Computed values

Calculations on Fe2Pd5Pt4 [P2/m] with r²SCAN yield a mean Bader basin volume (Fe) of 9.6 Å³, a mean Bader basin volume (Pd) of 15.2 Å³ and a mean Bader basin volume (Pt) of 17.3 Å³.

With r²SCAN, we obtain for CaLa$_{4}$Ir$_{2}$ [Ima2] a mean Bader basin volume (Ca) of 22.8 Å³, a mean Bader basin volume (La) of 33.6 Å³ and a mean Bader basin volume (Ir) of 37.0 Å³.

With r2SCAN+rVV10, we obtain for CsScGeTe$_{3}$ [P2$_{1}$/m] a mean Bader basin volume (Cs) of 38.5 Å³, a mean Bader basin volume (Sc) of 11.8 Å³, a mean Bader basin volume (Ge) of 21.5 Å³ and a mean Bader basin volume (Te) of 45.2 Å³.

With r2SCAN+rVV10, we obtain for FrAg$_{4}$Cl$_{7}$ [Immm] a mean Bader basin volume (Fr) of 41.1 Å³, a mean Bader basin volume (Ag) of 17.1 Å³ and a mean Bader basin volume (Cl) of 26.8 Å³.